Relaxed structures from a DFT study of these cases:
- tris(methylcyclopentadienyl)yttrium adsorbed on amorphous HfO2 with 6.7 OH per nm²
- the reaction O-H* + Y(MeCp)3 → O-Y(MeCp)2* + MeCpH (Y(MeCp)3 = tris(methylcyclopentadienyl)yttrium) on amorphous HfO2 with 6.7 OH per nm²

They can include metastable forms and reference structures, such as a clean host or a free molecule. Learned potentials proposed many of the starting structures, and made any amorphous part.

A slab (C12H27Hf28O63Y), relaxed in r2SCAN+rVV10 with the first 49 atoms held:
131
Lattice="11.0452 0 0 -0.3012 10.8186 0 0 0 35" pbc="T T F"
H 3.936 6.808 6
O 4.146 7.474 6.655
H 0.503 1.544 7.021
H 2.618 3.776 7.006
O 1.034 0.885 7.479
O 1.971 3.436 7.627
H 6.892 8.544 7.691
O 1.544 9.102 7.87
O 9.528 8.735 8.066
Hf 3.057 7.979 8.209
H 4.377 10.627 8.22
O 2.018 6.307 8.3
O 4.565 9.685 8.312
O 6.901 8.256 8.61
Hf -0.088 9.996 8.558
O 10.165 4.413 8.75
Hf 2.333 1.742 8.914
O 4.261 1.958 8.916
Hf 1.026 4.792 8.981
H 6.879 6.044 8.958
O 9.872 0.572 9.287
O 6.962 5.309 9.578
O 7.57 2.533 9.751
Hf 8.725 8.243 9.782
O 1.72 0.124 9.932
Hf 5.617 9.168 10.042
O 1.548 3.061 10.13
Hf 8.717 4.309 10.109
O 3.958 7.954 10.117
Hf 5.618 2.347 10.356
O 9.403 6.454 10.39
O 10.53 9.066 10.431
O 5.564 0.263 10.567
Hf 8.797 1.012 10.78
O 7.66 9.826 10.836
O 0.983 5.385 10.872
O 5.046 4.194 10.951
O 6.887 7.56 10.973
O 9.74 2.813 11.216
Hf 6.206 5.764 11.69
O 1.466 8.172 11.661
Hf 0.732 10.249 11.7
Hf -0.152 6.857 11.828
Hf 0.517 3.438 11.92
O 7.726 4.499 11.956
O 4.279 2.08 12.061
O 6.846 1.814 12.203
Hf 3.387 7.977 12.179
O 5.192 9.052 12.168
O 9.977 0.16 12.248
O 0.992 1.484 12.345
O 4.175 6.119 12.334
Hf 5.151 0.3 12.643
O 10.295 5.042 12.598
O 2.797 10.182 12.55
Hf 4.029 3.987 12.794
O 9.412 8.099 12.816
Hf 7.385 8.691 12.751
O 2.075 3.914 13.142
O 6.763 6.882 13.46
O 6.702 10.455 13.496
Hf 7.49 3.136 13.587
O 5.8 4.29 13.583
O 0.462 9.91 13.735
O 0.413 6.867 13.918
Hf 10.79 1.059 13.981
O 8.863 1.722 14.22
O -0.074 3.154 14.221
O 3.027 8.123 14.252
O 4.442 0.155 14.53
Hf 10.254 5.155 14.583
O 8.3 4.714 14.816
H 5.762 4.998 14.811
Hf 10.179 8.606 14.762
Hf 2.274 10.107 14.761
O 7.915 8.745 14.888
O 3.208 5.221 14.986
Hf 7.9 0.158 15.145
O 1.564 1.23 15.077
O 6.579 1.891 15.067
O 3.901 2.881 15.091
Hf 1.86 3.322 15.124
Hf 7.478 6.673 15.373
Hf 1.945 6.808 15.379
O 9.615 10.52 15.382
O 9.506 6.841 15.629
O 5.839 5.436 15.746
O 0.768 5.039 15.824
O 1 8.624 15.869
Hf 4.924 1.433 16.084
H 8.662 2.318 16.657
Hf 4.233 4.653 16.72
O 6.189 10.747 16.701
O 3.127 10.758 16.715
H 5.936 9.858 16.98
O 2.411 3.549 17.192
O 3 6.425 17.177
O 6.895 7.315 17.223
H 2.814 0.033 17.449
O 5.127 2.891 17.474
H 8.378 4.844 17.457
H 10.088 1.898 17.603
C 8.998 1.999 17.648
H 1.735 4.113 17.587
H 7.515 7.856 17.719
H 8.6 1.004 17.875
H 3.147 6.903 17.996
H 5.775 6.144 18.201
C 8.375 4.383 18.433
O 5.177 5.404 18.441
C 8.586 3.007 18.673
H 2.957 2.458 19.441
Y 6.02 3.537 19.405
C 8.186 5.032 19.676
H 8.001 6.087 19.819
C 8.497 2.803 20.072
H 4.737 0.603 20.25
C 3.69 2.576 20.225
C 4.651 1.614 20.627
H 8.639 1.859 20.579
C 8.27 4.056 20.691
H 3.358 4.668 20.897
C 3.91 3.743 20.98
C 5.45 2.173 21.653
H 8.165 4.231 21.752
H 6.901 0.607 21.917
C 5.004 3.502 21.851
C 6.476 1.451 22.465
H 5.401 4.194 22.581
H 7.297 2.104 22.767
H 6.029 1.05 23.379

A slab (C18H35Hf28O63Y), relaxed in r2SCAN+rVV10 with the first 49 atoms held:
145
Lattice="11.0452 0 0 -0.3012 10.8186 0 0 0 35" pbc="T T F"
H 3.936 6.808 6
O 4.147 7.473 6.655
H 0.503 1.544 7.021
H 2.618 3.776 7.005
O 1.034 0.885 7.479
O 1.971 3.436 7.627
H 6.892 8.544 7.691
O 1.544 9.102 7.869
O 9.528 8.735 8.066
Hf 3.057 7.979 8.209
H 4.377 10.627 8.22
O 2.018 6.307 8.3
O 4.565 9.685 8.311
O 6.901 8.257 8.61
Hf -0.088 9.996 8.559
O 10.165 4.413 8.75
Hf 2.333 1.742 8.914
O 4.261 1.958 8.916
Hf 1.026 4.792 8.981
H 6.879 6.044 8.958
O 9.872 0.572 9.287
O 6.962 5.309 9.578
O 7.571 2.533 9.751
Hf 8.725 8.243 9.782
O 1.72 0.124 9.932
Hf 5.617 9.168 10.042
O 1.548 3.061 10.13
Hf 8.717 4.309 10.109
O 3.958 7.954 10.117
Hf 5.618 2.347 10.356
O 9.403 6.454 10.389
O 10.53 9.066 10.431
O 5.564 0.263 10.567
Hf 8.797 1.012 10.78
O 7.66 9.826 10.836
O 0.983 5.385 10.872
O 5.046 4.194 10.951
O 6.887 7.56 10.973
O 9.74 2.813 11.216
Hf 6.206 5.764 11.69
O 1.466 8.172 11.661
Hf 0.733 10.249 11.7
Hf -0.152 6.857 11.828
Hf 0.517 3.438 11.92
O 7.726 4.499 11.956
O 4.279 2.079 12.061
O 6.846 1.814 12.203
Hf 3.387 7.977 12.179
O 5.192 9.052 12.168
O 9.956 0.168 12.264
O 0.98 1.478 12.34
O 4.169 6.115 12.328
O 2.796 10.181 12.548
Hf 5.15 0.299 12.638
O 10.291 5.037 12.585
Hf 4.026 3.997 12.777
O 9.403 8.1 12.811
Hf 7.375 8.684 12.758
O 2.082 3.898 13.158
O 6.749 6.873 13.454
O 6.686 10.447 13.514
Hf 7.472 3.123 13.601
O 5.784 4.271 13.593
O 0.45 9.909 13.732
O 0.408 6.861 13.898
Hf 10.782 1.06 13.988
O -0.075 3.148 14.212
O 3.025 8.128 14.247
O 8.851 1.723 14.281
O 4.421 0.185 14.526
Hf 10.254 5.141 14.568
O 8.296 4.705 14.811
H 5.718 4.987 14.85
Hf 10.164 8.604 14.756
Hf 2.253 10.101 14.771
O 7.906 8.726 14.895
O 3.212 5.232 15.007
O 1.564 1.228 15.069
O 6.539 1.876 15.051
Hf 7.891 0.142 15.165
O 3.898 2.888 15.203
Hf 1.867 3.322 15.151
Hf 7.498 6.626 15.366
Hf 1.925 6.809 15.354
O 9.604 10.512 15.389
O 9.522 6.827 15.605
O 0.762 5.034 15.806
O 5.817 5.427 15.771
O 0.989 8.624 15.858
Hf 4.904 1.39 16.079
O 3.154 10.702 16.695
O 6.562 0.064 16.792
Hf 4.179 4.753 16.795
O 2.399 3.583 17.217
O 2.913 6.468 17.165
O 7.081 7.138 17.271
H 6.071 10.159 17.406
O 5.057 2.906 17.552
H 2.815 10.473 17.567
H 1.711 4.08 17.676
H 4.715 8.344 17.664
H 7.704 7.601 17.834
H 3.047 6.969 17.979
H 5.914 6.143 18.062
H 5.596 3.007 18.344
O 5.144 5.618 18.4
C 4.601 8.639 18.698
H 2.398 8.463 19.076
H 1.716 5.832 19.274
H 6.698 9.088 19.306
H 7.919 5.767 19.415
C 3.397 8.675 19.437
H 7.208 3.274 19.576
C 5.65 9.025 19.562
H 3.243 3.632 19.659
C 2.26 5.575 20.171
C 3.053 4.418 20.377
C 7.464 5.834 20.394
H 5.734 2.971 20.531
Y 4.812 6.513 20.512
C 6.763 3.347 20.573
C 3.719 9.065 20.76
C 5.105 9.309 20.838
H 7.814 7.944 20.981
C 6.842 4.755 21.072
H 7.322 2.659 21.214
C 7.403 6.974 21.213
C 2.236 6.3 21.378
H 1.694 7.216 21.555
H 3.017 9.22 21.567
C 3.509 4.443 21.708
H 6.134 0.186 21.92
C 5.817 9.913 22.006
H 6.853 9.581 22.079
H 4.113 3.683 22.178
C 6.397 5.249 22.315
C 3.022 5.619 22.335
C 6.716 6.625 22.397
H 5.319 9.67 22.946
H 5.916 4.672 23.089
H 6.525 7.271 23.243
C 3.18 6.005 23.773
H 3.045 7.08 23.912
H 4.162 5.738 24.165
H 2.434 5.504 24.397
